First-principles data

- Zn at the Σ5 (310)[001] symmetric tilt grain boundary in fcc Ir, one solute atom per 0.94 nm²: RPBE (remark: the same calculation in r2SCAN missed its lab check) solute segregation energy to the lowest-energy site from a substitutional site in bulk Ir (negative if bound) -0.38 eV
- interfacial W at coincident Ir(111)/w-AlN(0001̄) (N-terminated), 1 solute per 0.77 nm², 4:3 surface unit cell match, twist angle 30°, AlN strain 1% and 1%: GGA-PBEsol (remark: not checked against measurements; an idealized interface, with no sites tried inside the AlN) solute segregation energy to the lowest-energy site from a substitutional site in bulk Ir (negative if bound) -0.10 eV
- Sn at the Ir(111)/α-quartz SiO₂(0001) coincidence interface with O-terminated SiO₂, substituting on the most compressed Ir site, one solute atom per 0.83 nm², matched at 13:4 surface cells, rotated by 13.9°, SiO₂ strained by -0.4% and -0.4%: r²SCAN (remark: not checked against measurements; an idealized interface, with no sites tried inside the SiO2; the partner has distorted) solute binding energy relative to a substitutional site in bulk Ir, negative if bound -1.36 eV